DFT results

formula & case & functional & remark & result \\
\hline
amorphous HfO2 with 6.7 OH per nm² & band of the antisymmetric Hf-O stretch of OH bonded to two Hf (one mode per cell), 1.2 nm² cell & DFT (PBEsol) & such values missed their lab check in r2SCAN+rVV10; one small patch, and a learned potential made the glass; less sure, as it couples to atoms that were held & harmonic wavenumber 623 cm-1 \\
adsorbate-free Si(001)-(2x1) & gain peak (mostly the symmetric B-H stretch of BH2 bonded to Si) in the infrared difference spectrum (after less before, reacting groups only, field normal to the surface, 20 cm-1 line width) of the step BH3(g) → BH2* + H* (at the two atoms of one dimer (bare Si and bare Si)), cell area 2.4 nm² & r2SCAN+rVV10 & the product may have lower forms & harmonic wavenumber 2561 cm-1 \\
(101) surface of α-cristobalite SiO₂ with 4.9 Q³ silanols/nm² & band of the antisymmetric N-C stretch of CH3 bonded to N (mixed with the skeletal bend at Si bonded to C, two N and O; the higher in wavenumber of 2 such; one mode per cell) at the reacting site after the step O-H* + SiMe2(NMe2)2 → O-SiMe(NMe2)2* + CH4, cell area 1.6 nm² & DFT (PBEsol) & such values missed their lab check in r2SCAN+rVV10; the product may have lower forms & harmonic wavenumber 1211 cm-1 \\
hydrogen-terminated germanium (100)-(2×1) with one hydrogen atom at each end of every dimer & band of the antisymmetric C-H stretch of CH2 bonded to C and N (2 modes per cell) at the reacting site after the step Ge-H* + Hf(NEtMe)4 → Ge-Hf(NEtMe)3* + HNEtMe, cell area 1.3 nm² & r2SCAN+rVV10 & the product may have lower forms & harmonic wavenumber (intensity-weighted mean) 2947 cm-1; anharmonic wavenumber (Morse estimate) 2809 cm-1; harmonic wavenumber with D in place of H 2183 cm-1 \\
H-capped, bilayer-stepped (000-1) surface of the 4H polytype of SiC & band of the bend of SiH bonded to three C (2 modes per cell) at the reacting site before the step SiH2(g) + H* → SiH3* (at a surface Si atom at a step's edge; with very narrow terraces), cell area 2.6 nm² & rev-vdW-DF2 & less sure, as it couples to atoms that were held & harmonic wavenumber (intensity-weighted mean) 785 cm-1 \\
hydroxylated β-Ga₂O₃(010) (5.8 terminal OH/nm², 5.8 bridging OH/nm²) & band of the O-H stretch of hydrogen-bonded OH bonded to two Ga (the 2nd highest in wavenumber of 4 such; 2 modes per cell), cell area 1.4 nm² & r2SCAN+rVV10 & such values missed their lab check in r2SCAN+rVV10; noisy force constants & harmonic wavenumber (intensity-weighted mean) 3301 cm-1; harmonic wavenumber with D in place of H 2405 cm-1 \\
amorphous Si₃N₄ slab bearing 4.3 NH₂ and 4.3 NH per square nanometer of surface & band of the scissor of NH2 bonded to Si (5 modes per cell), cell area 1.2 nm² & rev-vdW-DF2 & such values missed their lab check in r2SCAN+rVV10; one small patch, and a learned potential made the glass & harmonic wavenumber (intensity-weighted mean) 1508 cm-1 \\
TiN(111), with a full layer of NH in the places of the next N & band of the antisymmetric Ti-N stretch of NH bonded to three Ti (mixed with the skeletal bend at NH bonded to three Ti; 6 modes per cell), 0.9 nm² cell & rev-vdW-DF2 & such values missed their lab check in r2SCAN+rVV10; an idealized termination; less sure, as it couples to atoms that were held & harmonic wavenumber (intensity-weighted mean) 391 cm-1 \\